Calculated properties

Zr2Ti2SbAs (I4mm) by r2SCAN -> formation energy -0.89 eV per atom
tetragonal BaIr2Sn2 (I4/mmm, no. 139) by r2SCAN -> formation energy -0.47 eV per atom
rhombohedral FrAmO2(NO3)3 (R-3c, no. 167) by r2SCAN -> formation energy -1.05 eV per atom
monoclinic CsTlNiI4 (P21/m, no. 11) by r²SCAN+U+rVV10 -> formation energy -0.81 eV per atom
monoclinic Mg2NbPt3Bi3 (Cc, no. 9) by r2SCAN -> formation energy -0.52 eV per atom
cubic Cs2LiPuCl6 (Fm-3m, no. 225) by r²SCAN+U -> formation energy -2.36 eV per atom
monoclinic Sc3Pd2Ge4 (C2/m, no. 12) by r2SCAN -> formation energy -0.81 eV per atom
hexagonal LaAuCd (P-62m, no. 189) by r2SCAN -> formation energy -0.74 eV per atom
monoclinic Ba2PtP3 (P21/c, no. 14) by r²SCAN+rVV10 -> formation energy -1.14 eV per atom
rhombohedral La8GeSb3Te4 (R-3m, no. 166) by r²SCAN+rVV10 -> formation energy -1.68 eV per atom
triclinic C14H18F2N6O6 (P-1, no. 2) by r²SCAN+rVV10 -> formation energy -0.49 eV per atom
rhombohedral NiRhF6 (R-3, no. 148) by r²SCAN+U -> formation energy -1.95 eV per atom
Tl5SbSe6 (C2/m) by r²SCAN+rVV10 -> formation energy -0.35 eV per atom
Sc3SiC (P4/mbm) by r2SCAN -> formation energy -0.78 eV per atom
monoclinic GaTi2Te4 (C2/m, no. 12) by r²SCAN+rVV10 -> formation energy -0.64 eV per atom
orthorhombic Pd14CuSb (Amm2, no. 38) by r2SCAN -> formation energy -0.11 eV per atom
rhombohedral Rb4Ce3MnS8 (R-3m, no. 166) by r²SCAN+rVV10 -> formation energy -1.86 eV per atom
tetragonal La2ZrIr3Ge4 (P-4m2, no. 115) by r2SCAN -> formation energy -0.85 eV per atom
MgNiIn3 (P21/m) by r2SCAN -> formation energy -0.10 eV per atom
rhombohedral Na7US6 (R3, no. 146) by r2SCAN -> formation energy -1.41 eV per atom
monoclinic AlAmTaO5 (C2/c, no. 15) by r2SCAN -> formation energy -3.20 eV per atom
monoclinic Rb2LiBO3 (C2, no. 5) by r2SCAN -> formation energy -2.19 eV per atom
SrTiO3 (Imma) by r2SCAN -> formation energy -3.45 eV per atom [experiment: SrTiO3 (cubic, Pm-3m): formation enthalpy = -1684 kJ/mol]
cubic Li2IrIn (F-43m, no. 216) by r2SCAN -> formation energy -0.32 eV per atom
triclinic C11H11FN2OS (P-1, no. 2) by r²SCAN+rVV10 -> formation energy -0.20 eV per atom
tetragonal ordered Pd3In0.5Al0.5 (P4/mmm, no. 123) by r2SCAN -> formation energy -0.54 eV per atom
rhombohedral Hf2GaC (R-3m, no. 166) by r2SCAN -> formation energy -0.82 eV per atom
tetragonal ScHf4Fe5 (P4/mmm, no. 123) by r2SCAN -> formation energy -0.08 eV per atom
trigonal SrCd2P2 (P-3m1, no. 164) by r2SCAN -> formation energy -0.75 eV per atom
Co7Pd (Fm-3m) by r2SCAN -> formation energy 0.06 eV per atom
orthorhombic germanium monophosphide (GeP) (Cmc21, no. 36) by r²SCAN+rVV10 -> formation energy -0.02 eV per atom [experiment: GeP (C2/m): formation enthalpy = -21 kJ/mol (298.15 K)]
orthorhombic ZnGe2P (Pmm2, no. 25) by r2SCAN -> formation energy -0.07 eV per atom